PBEsol gives Sn5Si2C in P3m1 (at 2 GPa) a N(E) within ~0.2 eV of E_F of 0.277 states/eV per atom. HSE06 predicts that Ag3Ge in Pm-3m, No. 221 has a N(E) within ~0.2 eV of E_F of 0.261 states/eV per atom and a mean magnitude of the group velocity on the Fermi surface of 12.66 10⁵ m/s. HSE06+D3 predicts that GaAlSe2 in P-6m2, No. 187 has a lowest zone-center optical phonon frequency (negative if imaginary) of 11.69 cm^-1. PBEsol predicts that BeCu2SiTe4 in I-42m, No. 121 has an E_f of -0.10 eV per atom. LDA gives Ru2Ge in Fm-3m, No. 225 an atomic volume of 15.0 Å³/atom. N12 predicts that BaCuAs2 in R-3m, No. 166 has an atomic volume of 23.0 Å³/atom. PBEsol gives Ba4SbP in P4/mmm, No. 123 (remark: without LO-TO splitting) a highest Γ-point phonon frequency of 196 cm^-1. PET-MAD-S 1.6 (machine-learned potential) predicts that KRbIn2As2O in Cm, No. 8 (remark: without LO-TO splitting) has a highest Γ-point phonon frequency of 583 cm^-1.